First-principles data

r2SCAN+rVV10 with HSE06 band edges predicts that Bi2GeTe4(0001) [R-3m]/La2O3(0001) [P-3m1] has a valence band offset of Bi2GeTe4 with respect to La2O3 of 1.16 eV and a conduction band offset of Bi2GeTe4 with respect to La2O3 of -3.77 eV.

r2SCAN+rVV10 with HSE06 band edges gives Al4CO4(010) [Cmc2_1]/LaCrO3(110) [Pnma] a valence band offset of Al4CO4 with respect to LaCrO3 of -0.824 eV and a conduction band offset of Al4CO4 with respect to LaCrO3 of -0.0222 eV.